First-principles data

* wurtzite aluminium nitride (space group P6_3mc), vanadium replacing Al, charge +1, spin 1/2, about Cs symmetry, nucleus: N with 1 V at 1.91 Å and 3 Al at 1.92 to 1.93 Å, 1.91 Å from the atom with the most spin, mean of 3 alike: PBEsol on HSE06 geometries (remark: not a gapped ground state in this method; sensitive to the k-mesh) ¹⁴N isotropic hyperfine coupling constant -3.61 MHz, ¹⁴N anisotropic hyperfine constant b (A∥ = a + 2b) 0.85 MHz, CQ(¹⁴N) -0.20 MHz, spin-up minus spin-down electron count in the atom's Voronoi cell 0.010 electrons